Simulation summary

r2SCAN gives an O vacancy holding one H (charge 0; as H on metal; the missing O was bonded to 3 In; nearest metals In at 2.0 Å, In at 2.2 Å, In at 2.3 Å, Zn at 3.1 Å and In at 3.1 Å) in amorphous InGaZnO4 (remark: not checked against measurements; a learned potential made the glass; the structure isn't a minimum in HSE06; it may ionize in a larger cell; this form is never the stable one in HSE06) a root-mean-square width of the entire electron spin resonance spectrum arising from indium, gallium and hydrogen hyperfine interactions of 265.8 mT, a second-moment width √M_2 of the full In, Ga and H ESR hyperfine envelope omitting the nucleus with the largest share of M_2 of 87.8 mT and a spin participation ratio (as a fraction of a cell of about 170 atoms) of 0.060.

r2SCAN predicts that an O vacancy with one H 2.5 Å away (charge 0; as H on metal; the missing O was bonded to 3 In and 1 Zn; the metals nearest to the vacant site are In at 2.0 Å, In at 2.4 Å, In at 2.5 Å, In at 2.5 Å and Zn at 3.7 Å) in amorphous In-Zn oxide (In:Zn = 5:1) (remark: not checked against measurements; a learned potential made the glass; it may ionize in a larger cell; this form is never the stable one in HSE06) has a root-mean-square width of the entire electron spin resonance spectrum arising from indium, gallium and hydrogen hyperfine interactions of 350.5 mT, a second-moment width √M_2 of the full In, Ga and H ESR hyperfine envelope omitting the nucleus with the largest share of M_2 of 18.1 mT and a spin participation ratio (as a fraction of a cell of about 170 atoms) of 0.040.

r2SCAN gives an O vacancy holding one H (charge 0; as H on metal; the missing O was bonded to 2 In and 2 Ga; nearest metals Ga at 1.9 Å, Ga at 2.1 Å, In at 2.2 Å, In at 2.6 Å and Ga at 3.4 Å) in a-InGaO (In:Ga = 2:1) (remark: not checked against measurements; a learned potential made the glass; the structure isn't a minimum in HSE06; it may ionize in a larger cell; this form is never the stable one in HSE06) a root-mean-square width of the entire electron spin resonance spectrum arising from indium, gallium and hydrogen hyperfine interactions of 475.6 mT, a second-moment width √M_2 of the full In, Ga and H ESR hyperfine envelope omitting the nucleus with the largest share of M_2 of 37.4 mT and a spin participation ratio (as a fraction of a cell of about 180 atoms) of 0.042.

LAK on r2SCAN geometries predicts that an O vacancy with one H 2.5 Å away (charge 0; as H on metal; the missing O was bonded to 1 In and 3 Ga; the metals nearest to the vacant site are Ga at 1.8 Å, Ga at 2.0 Å, Ga at 2.3 Å, In at 2.6 Å and Ga at 3.2 Å) in a-InGaO (In:Ga = 1:2) (remark: not checked against measurements; a learned potential made the glass; this form is never the stable one in HSE06) has a root-mean-square width of the entire electron spin resonance spectrum arising from indium, gallium and hydrogen hyperfine interactions of 85.8 mT, a second-moment width √M_2 of the full In, Ga and H ESR hyperfine envelope omitting the nucleus with the largest share of M_2 of 12.1 mT and a spin participation ratio (as a fraction of a cell of about 180 atoms) of 0.034.

r2SCAN predicts that an O vacancy with one H 2.5 Å away (charge 0; as H on metal; the missing O was bonded to 1 Ga and 2 Zn; the metals nearest to the vacant site are Ga at 1.6 Å, Zn at 1.7 Å, Zn at 2.3 Å, Ga at 3.2 Å and Ga at 3.4 Å) in a-GaZnO (Ga:Zn = 1:1) (remark: not checked against measurements; a learned potential made the glass; this form is never the stable one in HSE06) has a root-mean-square width of the entire electron spin resonance spectrum arising from indium, gallium and hydrogen hyperfine interactions of 26.0 mT, a second-moment width √M_2 of the full In, Ga and H ESR hyperfine envelope omitting the nucleus with the largest share of M_2 of 3.1 mT and a spin participation ratio (as a fraction of a cell of about 160 atoms) of 0.043.

LAK on r2SCAN geometries predicts that an O vacancy holding one H (charge 0; as H on metal; the missing O was bonded to 1 In, 1 Ga and 2 Zn; nearest metals Ga at 1.9 Å, Zn at 2.0 Å, Zn at 2.3 Å, In at 2.8 Å and Ga at 3.6 Å) in amorphous mixed oxide of indium, gallium and zinc in the atomic proportions 1:3:6 (remark: not checked against measurements; a learned potential made the glass; it may ionize in a larger cell; this form is never the stable one in HSE06) has a root-mean-square width of the entire electron spin resonance spectrum arising from indium, gallium and hydrogen hyperfine interactions of 626.1 mT, a second-moment width √M_2 of the full In, Ga and H ESR hyperfine envelope omitting the nucleus with the largest share of M_2 of 6.5 mT and a spin participation ratio (as a fraction of a cell of about 150 atoms) of 0.036.

LAK on r2SCAN geometries predicts that an O vacancy holding one H (charge 0; as H on metal; the missing O was bonded to 1 In and 2 Zn; nearest metals Zn at 1.9 Å, In at 2.2 Å, Zn at 2.2 Å, In at 2.8 Å and Zn at 3.1 Å) in amorphous mixed oxide of indium, gallium and zinc in the atomic proportions 2:1:3 (remark: not checked against measurements; a learned potential made the glass; it may ionize in a larger cell; this form is never the stable one in HSE06) has a root-mean-square width of the entire electron spin resonance spectrum arising from indium, gallium and hydrogen hyperfine interactions of 14.5 mT, a second-moment width √M_2 of the full In, Ga and H ESR hyperfine envelope omitting the nucleus with the largest share of M_2 of 12.6 mT and a spin participation ratio (as a fraction of a cell of about 160 atoms) of 0.035.

HSE06 on r2SCAN geometries gives an O vacancy holding one H (charge 0; as H on metal; the missing O was bonded to 2 In and 1 Ga; nearest metals In at 2.0 Å, Ga at 2.2 Å, Ga at 2.9 Å, In at 3.3 Å and In at 3.6 Å) in amorphous In-Ga oxide (In:Ga = 3:1) (remark: not checked against measurements; a learned potential made the glass; it may ionize in a larger cell; this form is never the stable one in HSE06) a root-mean-square width of the entire electron spin resonance spectrum arising from indium, gallium and hydrogen hyperfine interactions of 718.5 mT, a second-moment width √M_2 of the full In, Ga and H ESR hyperfine envelope omitting the nucleus with the largest share of M_2 of 38.7 mT and a spin participation ratio (as a fraction of a cell of about 180 atoms) of 0.025.

r2SCAN gives an O vacancy (charge +1) in amorphous mixed oxide of indium, gallium and zinc in the atomic proportions 1:3:2 (remark: not checked against measurements; a learned potential made the glass; such forms are almost never the stable ones; some sites may ionize in a larger cell) a square root of the second central moment of the full In, Ga and H EPR hyperfine pattern (mean over 36 sites) of 147.0 mT, a minimum standard deviation of the full EPR spectrum due to In, Ga and H hyperfine coupling among 36 sites of 34.9 mT, a highest root-mean-square width of the overall ESR hyperfine envelope from In, Ga and H nuclei among 36 sites of 495.9 mT and a 1σ variation in the total rms hyperfine broadening of the ESR spectrum by In, Ga and H nuclei over 36 sites of 136.0 mT.

LAK on r2SCAN geometries predicts that an O vacancy (charge +1; the missing O was bonded to 2 Ga and 1 Zn; nearest metals Ga at 1.9 Å, Zn at 2.5 Å, Zn at 2.9 Å, Ga at 3.2 Å and Ga at 3.5 Å) in a-GaZnO (Ga:Zn = 2:1) (remark: not checked against measurements; a learned potential made the glass; this form is never the stable one in HSE06) has a root-mean-square width of the entire electron spin resonance spectrum arising from indium, gallium and hydrogen hyperfine interactions of 113.1 mT, a second-moment width √M_2 of the full In, Ga and H ESR hyperfine envelope omitting the nucleus with the largest share of M_2 of 9.8 mT and a spin participation ratio (as a fraction of a cell of about 170 atoms) of 0.028.

HSE06 on r2SCAN geometries gives an O vacancy holding one H (charge 0; as H on metal; the missing O was bonded to 2 In and 1 Zn; nearest metals Zn at 1.9 Å, In at 1.9 Å, In at 2.9 Å, In at 2.9 Å and Ga at 3.2 Å) in amorphous mixed oxide of indium, gallium and zinc in the atomic proportions 4:2:3 (remark: not checked against measurements; a learned potential made the glass; this form is never the stable one in HSE06) a root-mean-square width of the entire electron spin resonance spectrum arising from indium, gallium and hydrogen hyperfine interactions of 308.9 mT, a second-moment width √M_2 of the full In, Ga and H ESR hyperfine envelope omitting the nucleus with the largest share of M_2 of 11.5 mT and a spin participation ratio (as a fraction of a cell of about 170 atoms) of 0.043.

HSE06 on r2SCAN geometries predicts that an O vacancy holding one H (charge 0; as H on metal; the missing O was bonded to 2 In and 2 Zn; nearest metals Zn at 1.8 Å, Zn at 2.1 Å, In at 2.5 Å, In at 2.8 Å and In at 3.1 Å) in a-InZnO (In:Zn = 2:1) (remark: not checked against measurements; a learned potential made the glass; it may ionize in a larger cell; this form is never the stable one in HSE06) has a root-mean-square width of the entire electron spin resonance spectrum arising from indium, gallium and hydrogen hyperfine interactions of 441.1 mT, a second-moment width √M_2 of the full In, Ga and H ESR hyperfine envelope omitting the nucleus with the largest share of M_2 of 12.8 mT and a spin participation ratio (as a fraction of a cell of about 170 atoms) of 0.035.